DFT results

1. vertical MoTe$_2$/HfSeS heterostructure of monolayers: r2SCAN+rVV10 with HSE06 band edges (remark: this method failed a lab check: barrier for holes) hole barrier from the lower sheet into the upper -0.980 eV
2. Mo0.25W0.75S2 on ZrSe2: r2SCAN+rVV10 with HSE06 band edges (remark: this method failed a lab check: barrier for holes) hole barrier from the lower sheet into the upper -0.0144 eV
3. BN on PbI2: r2SCAN+rVV10 with HSE06 band edges (remark: this method failed a lab check: barrier for holes) hole barrier from the lower sheet into the upper -0.0948 eV
4. vertical MoSi$_2$N$_4$/MoTe$_2$ heterostructure of monolayers: r2SCAN+rVV10 with HSE06 band edges (remark: this method failed a lab check: barrier for holes) hole barrier from the lower sheet into the upper 0.954 eV
5. vertical ZrSe$_2$/PtTe$_2$ heterostructure of monolayers: r2SCAN+rVV10 with HSE06 band edges (remark: unreliable, as it has next to no gap; this method failed a lab check: barrier for holes) hole barrier from the lower sheet into the upper 1.17 eV
6. vertical PtTe$_2$/HgI$_2$ heterostructure of monolayers: r2SCAN+rVV10 with HSE06 band edges (remark: this method failed a lab check: barrier for holes) hole barrier from the lower sheet into the upper -1.80 eV
7. vertical PtSeS/HfSeS heterostructure of monolayers: r2SCAN+rVV10 with HSE06 band edges (remark: this method failed a lab check: barrier for holes) hole barrier from the lower sheet into the upper 0.571 eV
8. LaOCl on PbI2: r2SCAN+rVV10 with HSE06 band edges (remark: this method failed a lab check: barrier for holes) hole barrier from the lower sheet into the upper 1.26 eV
9. vertical Mo$_{0.25}$W$_{0.75}$Te$_2$/PtSe$_2$ heterostructure of monolayers: r2SCAN+rVV10 with HSE06 band edges (remark: this method failed a lab check: barrier for holes) hole barrier from the lower sheet into the upper -0.872 eV
10. Bi2Te3 on CdI2: r2SCAN+rVV10 with HSE06 band edges (remark: this method failed a lab check: barrier for holes) hole barrier from the lower sheet into the upper -1.06 eV
11. vertical TiNBr/MoS$_2$ heterostructure of monolayers: r2SCAN+rVV10 with HSE06 band edges (remark: this method failed a lab check: barrier for holes) hole barrier from the lower sheet into the upper 0.729 eV
12. vertical ZrSeS/PtSeTe heterostructure of monolayers: r2SCAN+rVV10 with HSE06 band edges (remark: unreliable, as it has next to no gap; this method failed a lab check: barrier for holes) hole barrier from the lower sheet into the upper 1.21 eV
13. vertical MoSTe/PtSSe heterostructure of monolayers: r2SCAN+rVV10 with HSE06 band edges (remark: this method failed a lab check: barrier for holes) hole barrier from the lower sheet into the upper -1.17 eV
14. vertical ZrSe$_2$/BiI$_3$ heterostructure of monolayers: r2SCAN+rVV10 with HSE06 band edges (remark: this method failed a lab check: barrier for holes) hole barrier from the lower sheet into the upper -0.832 eV
15. vertical WS$_2$/WSi$_2$N$_4$ heterostructure of monolayers: r2SCAN+rVV10 with HSE06 band edges (remark: this method failed a lab check: barrier for holes) hole barrier from the lower sheet into the upper 0.163 eV
16. vertical SrFI/Mo$_{0.5}$W$_{0.5}$S$_2$ heterostructure of monolayers: r2SCAN+rVV10 with HSE06 band edges (remark: this method failed a lab check: barrier for holes) hole barrier from the lower sheet into the upper 1.16 eV
17. vertical InOCl/phosphorene heterostructure of monolayers: r2SCAN+rVV10 with HSE06 band edges (remark: this method failed a lab check: barrier for holes) hole barrier from the lower sheet into the upper 3.31 eV
18. vertical BiOCl/PtSeTe heterostructure of monolayers: r2SCAN+rVV10 with HSE06 band edges (remark: this method failed a lab check: barrier for holes) hole barrier from the lower sheet into the upper 3.31 eV
19. vertical Bi$_2$Te$_2$Se/MoTe$_2$ heterostructure of monolayers: r2SCAN+rVV10 with HSE06 band edges (remark: unreliable, as it has next to no gap; this method failed a lab check: barrier for holes) hole barrier from the lower sheet into the upper 0.508 eV
20. vertical WSe$_2$/BiBrTe heterostructure of monolayers: r2SCAN+rVV10 with HSE06 band edges (remark: this method failed a lab check: barrier for holes) hole barrier from the lower sheet into the upper -0.661 eV
21. vertical LaOBr/BiOBr heterostructure of monolayers: r2SCAN+rVV10 with HSE06 band edges (remark: this method failed a lab check: barrier for holes) hole barrier from the lower sheet into the upper -0.0190 eV
22. PtSTe on WTe2: r2SCAN+rVV10 with HSE06 band edges (remark: this method failed a lab check: barrier for holes) hole barrier from the lower sheet into the upper 0.240 eV
23. vertical In2Se3-tet/WSeS heterostructure of monolayers: r2SCAN+rVV10 with HSE06 band edges (remark: this method failed a lab check: barrier for holes) hole barrier from the lower sheet into the upper -0.422 eV
24. vertical Mg(OH)$_2$/PdSe$_2$ heterostructure of monolayers: r2SCAN+rVV10 with HSE06 band edges (remark: this method failed a lab check: barrier for holes) hole barrier from the lower sheet into the upper -0.204 eV